With DFT (PBE), we obtain for a sheet of Ge4TeSe3 an ionization potential (IP) of 4.42 eV.

Calculations on the (11-20) surface of In3AsSb2 (P3m1) (film thickness 4.5 Å) with DFT (PBE) yield an ionization potential (IP) of 4.77 eV.

With DFT (PBEsol), we obtain for the (001) surface of GeSiN2O (P21) (film thickness 14.4 Å) an ionization potential (IP) of 6.54 eV.

With DFT (LDA), we obtain for a sheet of Cd2I2BrCl an ionization potential (IP) of 6.39 eV.

With DFT (r2SCAN), we obtain for the (0001) surface of hexagonal diamond Sn (H-terminated 11.4 Å slab) an ionization potential (IP) of 4.59 eV.

With DFT (r2SCAN), we obtain for the (110) surface of InAlN2 (I-42d) (film thickness 9.9 Å) an ionization potential (IP) of 5.45 eV.

Calculations on a nanosheet of PbSb2Te4 (R-3m) (2-layer) with DFT (LDA) yield an ionization potential (IP) of 5.07 eV.

Calculations on a nanosheet of I-Cu2WS4 (2-layer) with DFT (PBE) yield an ionization potential (IP) of 5.70 eV.